First-principles data

Calculations on MgTaPtAu (I-4m2, No. 119) with LAK (remark: doubtful: it includes the strain energy of another functional's geometry) yield a ΔEf of -0.44 eV/atom.
Calculations on In4GaAlSb6 (Cm) with DFT-PBEsol yield a ΔEf of -0.08 eV/atom.
With r2SCAN+D3(BJ)-ATM+SOC, we obtain for Pd2BiTe (P-6m2, No. 187) a ΔEf of -0.34 eV/atom.
Calculations on Hf4C3O (Cmmm, No. 65) with DFT-r2SCAN yield a ΔEf of -1.64 eV/atom.
With DFT-r2SCAN, we obtain for ordered Hf2.5Zr0.5GaO (Amm2, No. 38) a ΔEf of -1.39 eV/atom.
With DFT-r2SCAN, we obtain for CaMgAg2Au3 (C2, No. 5) a ΔEf of -0.48 eV/atom.
With DFT-r2SCAN, we obtain for Cr3Pt12Al (P4/mmm, No. 123) a ΔEf of -0.43 eV/atom.
Calculations on ordered HgSe0.25S0.75 (Cmmm, No. 65) with DFT-r2SCAN (remark: doubtful) yield a ΔEf of -0.05 eV/atom.
With DFT-HSE06, we obtain for TaAu5 (P-62m) (remark: doubtful: it includes the strain energy of another functional's geometry) a ΔEf of -0.01 eV/atom.
With DFT-PBEsol, we obtain for CaPdAgSn2 (F222, No. 22) (F222 order) a ΔEf of -0.48 eV/atom.
With DFT-r2SCAN, we obtain for Hf3Nb2C3N2 (I4/mmm) a ΔEf of -1.29 eV/atom.
With LAK, we obtain for MoReTe4 (P-6m2, No. 187) (remark: doubtful: it includes the strain energy of another functional's geometry) a ΔEf of 0.01 eV/atom.
With r2SCAN+D3(BJ), we obtain for Ge2HCl5 (P21/c, No. 14) a ΔEf of -0.88 eV/atom.
Calculations on ordered W0.5Mo0.5Se0.5Te1.5 (P-6m2, No. 187) with rev-vdW-DF2 yield a ΔEf of -0.26 eV/atom.
With DFT-r2SCAN, we obtain for ordered Cs0.5K1.5S (P-4m2, No. 115) a ΔEf of -1.23 eV/atom.
Calculations on ZrV2Se4 (Cm, No. 8) with MACE-MPA-0 (machine-learned potential) yield a ΔEf of -0.92 eV/atom.
Calculations on NbPt3S3Se5 (P3m1, No. 156) with MS0 (remark: doubtful: it includes the strain energy of another functional's geometry) yield a ΔEf of -0.44 eV/atom.
Calculations on Ti5Ir (P4/mmm, No. 123) with PET-OMat-S (machine-learned potential) yield a ΔEf of -0.31 eV/atom.
With GAM, we obtain for Sc5Bi4Se (Immm) a ΔEf of -0.29 eV/atom.
Calculations on Cr2TiW2N5 (P-6m2) (P-6m2 order with 10% unlike pairs) with DFT-PBEsol yield a ΔEf of -0.79 eV/atom.
Calculations on HfFe4Cu (F-43m, No. 216) with DFT-r2SCAN yield a ΔEf of 0.00 eV/atom.
Calculations on Au3BrI2 (Imm2, No. 44) with DFT-HSE06 (remark: doubtful: it includes the strain energy of another functional's geometry) yield a ΔEf of -0.07 eV/atom.
Calculations on Ti4Si2CN (P-3m1, No. 164) with DFT (LDA) yield a ΔEf of -1.29 eV/atom.
With rev-vdW-DF2, we obtain for TeSe2 (P21) a ΔEf of 0.02 eV/atom.
Calculations on Ga5Al3As8 (R3m) (R3m order with 12% unlike pairs) with DFT-PBEsol yield a ΔEf of -0.36 eV/atom.
Calculations on Pd7AgCuSn3 (Imm2) with DFT-PBEsol yield a ΔEf of -0.42 eV/atom.
Calculations on C7H6N4Te (P-1, No. 2) with rVV10 (remark: doubtful: the cell isn't fully relaxed) yield a ΔEf of 0.10 eV/atom.
With WC, we obtain for ordered Nb0.5Ta0.5C (P3m1, No. 156) (remark: doubtful: it includes the strain energy of another functional's geometry) a ΔEf of -0.04 eV/atom.
With PET-OMat-S (machine-learned potential), we obtain for AgCuIn4 (C2/m, No. 12) a ΔEf of 0.03 eV/atom.
Calculations on Hf3ZrSb2As2 (P-6m2) with optPBE-vdW (remark: doubtful: it includes the strain energy of another functional's geometry) yield a ΔEf of -0.81 eV/atom.
With PBEsol+D3, we obtain for BaCa3O4 (Pm-3m) a ΔEf of -2.97 eV/atom.
With BEEF-vdW, we obtain for Cu3Tl2SeS (R3m, No. 160) a ΔEf of -0.19 eV/atom.